First-principles data

- Ba4RhO6 in I4/mmm, no. 139: r2SCAN+D3(BJ)+SOC electronic density of states near the Fermi level (within about 0.4 eV) 0.353 states/eV per atom